Simulation summary

Formula & Space group & Theory & Result \\
\hline
SnP4O12 & C2/c & r²SCAN shifted to the HSE06 gap & refractive index n at 19° from [100] (λ = 589 nm) 1.60; refractive index n_b at 589 nm 1.60; 589 nm refractive index for polarization 12° off the c-axis 1.62 \\
Cr2(PO4)Br & P21/c & r²SCAN+U shifted to the HSE06 gap & refractive index n at 5° from [100] (λ = 589 nm) 1.80; RI at 589 nm (close to the ab-plane normal) 1.86; refractive index n_b at 589 nm 1.88 \\
Cl6GeTlY & P312 & r²SCAN+rVV10 shifted to the HSE06 gap & ordinary index n_o at 589 nm (E ⊥ c) 1.99; refractive index along the c axis at 589 nm 1.95 \\
Pb2(CO3)Br2 & P4/mbm & r²SCAN shifted to the HSE06 gap & ordinary index n_o at 589 nm (E ⊥ c) 2.30; refractive index along the c axis at 589 nm 2.24 \\
Br2I4Rb2U & C2/m & r²SCAN+U shifted to the HSE06 gap & 589 nm refractive index for polarization 46° off the c-axis 1.92; refractive index n at 38° from [100] (λ = 589 nm) 1.98; refractive index n_b at 589 nm 2.01 \\
aubertite (CuAl(SO4)2Cl·14H2O) & - & r²SCAN+rVV10 shifted to the HSE06 gap & 589 nm refractive index for polarization 29° off the c-axis 1.44; refractive index n at 40° from [100] (λ = 589 nm) 1.46; RI at 589 nm (vibration direction 43° from b) 1.47 \\
Ba2La2NiO12Te2 & R-3 & r²SCAN+U shifted to the HSE06 gap & ordinary index n_o at 589 nm (E ⊥ c) 2.05; refractive index along the c axis at 589 nm 2.00 \\
CaF8Na2Th & I-4m2 & r²SCAN shifted to the HSE06 gap & ordinary index n_o at 589 nm (E ⊥ c) 1.47; refractive index along the c axis at 589 nm 1.48 \\
FGdMoO4 & P21/c & r²SCAN shifted to the HSE06 gap & 589 nm refractive index for polarization 30° off the c-axis 1.97; refractive index n at 53° from [100] (λ = 589 nm) 2.02; refractive index n_b at 589 nm 2.03 \\
Br2CdFIn & P21/m & r²SCAN+rVV10 shifted to the HSE06 gap & refractive index n at 31° from [100] (λ = 589 nm) 2.03; refractive index n_b at 589 nm 2.15; 589 nm refractive index for polarization 52° off the c-axis 2.18 \\
CuF4Sr & I41/a & r²SCAN shifted to the HSE06 gap & ordinary index n_o at 589 nm (E ⊥ c) 1.49; refractive index along the c axis at 589 nm 1.45 \\
AgCaO4V & P21/m & r²SCAN shifted to the HSE06 gap & refractive index n_b at 589 nm 1.86; refractive index n at 18° from [100] (λ = 589 nm) 1.91; 589 nm refractive index for polarization 14° off the c-axis 1.96 \\